Simulation summary

r²SCAN+D3(BJ)+SOC predicts that ZrMoN$_{2}$ in P$\bar{6}$m2 has a near-Fermi-level density of states (DOS, window half-width ≈ 0.2 eV) of 0.355 states/eV per atom and an average Fermi velocity of 2.563 10⁵ m/s.

DFT-r2SCAN gives NiAgIn4 in I422 (-0.5% biaxial strain in the (001) plane) a near-Fermi-level density of states (DOS, window half-width ≈ 0.2 eV) of 0.445 states/eV per atom, a strain-induced change in total energy of 0.507 meV/atom and an average of the two in-plane principal stresses (tension taken as positive) of -0.695 GPa.

PBEsol+SOC predicts that CsCl-type TiRu (at 6 GPa) has a near-Fermi-level density of states (DOS, window half-width ≈ 0.2 eV) of 0.259 states/eV per atom and an average Fermi velocity of 7.080 10⁵ m/s.

revPBE gives TaAl in Cmmm a near-Fermi-level density of states (DOS, window half-width ≈ 0.2 eV) of 0.360 states/eV per atom and an average Fermi velocity of 5.650 10⁵ m/s.

DFT (LDA) predicts that CoV$_{2}$RuO$_{6}$ in R3 (-1% biaxial strain in the (0001) plane) has a near-Fermi-level density of states (DOS, window half-width ≈ 0.2 eV) of 0.602 states/eV per atom, a spin polarization around the Fermi energy of 78.68 % and a largest atomic spin magnetic moment of 1.276 Bohr magnetons.

DFT-PBEsol predicts that Ag$_{3}$Zn$_{3}$Sn$_{2}$ in Pm has a near-Fermi-level density of states (DOS, window half-width ≈ 0.2 eV) of 0.292 states/eV per atom.

rSCAN gives ZrWSn$_{2}$S$_{4}$ in P$\bar{6}$m2 a near-Fermi-level density of states (DOS, window half-width ≈ 0.2 eV) of 0.298 states/eV per atom.

DFT-PBEsol predicts that MnNiSSe in Pmc21 (+1% uniaxial strain along [100], other dimensions held) has a near-Fermi-level density of states (DOS, window half-width ≈ 0.2 eV) of 0.424 states/eV per atom, a spin polarization around the Fermi energy of 79.88 % and a largest atomic spin magnetic moment of 3.375 Bohr magnetons.

WC gives B2 NiMn (+1.5% shear strain between [001] and [110]) a near-Fermi-level density of states (DOS, window half-width ≈ 0.2 eV) of 0.751 states/eV per atom, a spin polarization around the Fermi energy of -64.97 %, a largest atomic spin magnetic moment of 3.431 Bohr magnetons, a strain-induced change in total energy of 1.008 meV/atom and a shearing stress (τ) of 1.749 GPa.

DFT-PBEsol predicts that a 2D form of W$_{4}$Te$_{3}$S$_{5}$ has a near-Fermi-level density of states (DOS, window half-width ≈ 0.2 eV) of 0.237 states/eV per atom.

DFT-PBE gives Li2MnCoAs2 in P-4m2 (+2.4% biaxial strain in the (001) plane) (remark: doubtful) a near-Fermi-level density of states (DOS, window half-width ≈ 0.2 eV) of 0.538 states/eV per atom, a spin polarization around the Fermi energy of 3.32 %, a largest atomic spin magnetic moment of 2.503 Bohr magnetons, a strain-induced change in total energy of 5.965 meV/atom and an average of the two in-plane principal stresses (tension taken as positive) of 2.687 GPa.

DFT-PBE gives CaIn2Al2 in Imm2 a near-Fermi-level density of states (DOS, window half-width ≈ 0.2 eV) of 0.302 states/eV per atom.

DFT-PBEsol gives Hg2PCl in R3m a near-Fermi-level density of states (DOS, window half-width ≈ 0.2 eV) of 0.155 states/eV per atom and an average Fermi velocity of 3.845 10⁵ m/s.

DFT-PBEsol gives TiZrN$_{2}$ in P4/mmm a near-Fermi-level density of states (DOS, window half-width ≈ 0.2 eV) of 0.401 states/eV per atom and an average Fermi velocity of 7.559 10⁵ m/s.

RPBE gives PbGe$_{3}$ in P$\bar{6}$m2 a near-Fermi-level density of states (DOS, window half-width ≈ 0.2 eV) of 0.180 states/eV per atom.

DFT-PBE predicts that a 2D form of VSnSe$_{4}$ (+1% uniaxial strain along a shortest lattice vector) has a near-Fermi-level density of states (DOS, window half-width ≈ 0.2 eV) of 0.479 states/eV per atom.

MS2 gives a 2D form of HfVS$_{4}$ (+2% biaxial strain in its plane) a near-Fermi-level density of states (DOS, window half-width ≈ 0.2 eV) of 0.222 states/eV per atom, a spin polarization around the Fermi energy of 90.70 % and a largest atomic spin magnetic moment of 1.086 Bohr magnetons.

DFT-PBE gives NbRuSi in F-43m a near-Fermi-level density of states (DOS, window half-width ≈ 0.2 eV) of 1.240 states/eV per atom and an average Fermi velocity of 3.073 10⁵ m/s.

revPBE predicts that SnGeSi in P3m1 (+2.4% uniaxial strain along [0001], other dimensions held) has a near-Fermi-level density of states (DOS, window half-width ≈ 0.2 eV) of 0.035 states/eV per atom.

DFT-PBE predicts that Sr$_{2}$LaTaP$_{4}$ in C2/m has a near-Fermi-level density of states (DOS, window half-width ≈ 0.2 eV) of 0.180 states/eV per atom.

DFT-PBE gives Hf4ZnSi in I422 (+1% uniaxial strain along [110]) a near-Fermi-level density of states (DOS, window half-width ≈ 0.2 eV) of 1.022 states/eV per atom, a strain-induced change in total energy of 0.855 meV/atom and a uniaxial stress σ (positive in tension) of 1.488 GPa.

DFT-PBE gives a 2D form of niobium disulfide (NbS$_{2}$) a near-Fermi-level density of states (DOS, window half-width ≈ 0.2 eV) of 0.634 states/eV per atom.

rev-vdW-DF2 predicts that NbWAsP3 in Cm (+1.2% biaxial strain in the (001) plane) has a near-Fermi-level density of states (DOS, window half-width ≈ 0.2 eV) of 0.462 states/eV per atom, a strain-induced change in total energy of 4.001 meV/atom and an average of the two in-plane principal stresses (tension taken as positive) of 2.935 GPa.

RPBE gives HfNiGe$_{2}$Si$_{2}$ in F222 a near-Fermi-level density of states (DOS, window half-width ≈ 0.2 eV) of 0.568 states/eV per atom.